Calculated properties

Within DFT (r2SCAN), a V_O–2F complex near the a-Al₂O₃/β-Ga₂O₃(-201) interface (1.1 Å into the β-Ga2O3 from interface 1) (remark: one site in one model; includes a wider rearrangement of the stack; not checked against measurements) is found to have a binding energy (positive if bound) relative to 2 separate atoms of interstitial F 4.5 Å into the β-Ga2O3 (Fermi level at the VBM of β-Ga2O3) of 8.06 eV.